DFT results

Ta2W in I4/mmm, (001) surface, 19.5 Å film by r2SCAN+SOC -> work function 4.00 eV
ordered Zr₁.₅Ti₀.₅MoN₃ in #2, neutral Mo_Zr center (site 2 of 2), 36-atom cell by r²SCAN -> average outward relaxation of the first-neighbor shell around the defect -0.025 Å, largest displacement of a host atom 0.187 Å
Sr₂P₂O₇ in #12, (110) surface, 5.7 Å film by r2SCAN+D3(BJ)-ATM -> computed direct band gap 4.544 eV
Sc₂HfB₆ in #191 by MACE-MPA-0 (machine-learned potential) -> elastic stiffness constant C44 189.0 GPa, Voigt-Reuss-Hill Poisson ratio ν_VRH 0.165, longitudinal sound velocity vl (polycrystalline) 8.835 km s⁻¹, S-wave velocity of the polycrystalline material 5.599 km s⁻¹, Debye temperature (elastic) 851.4 K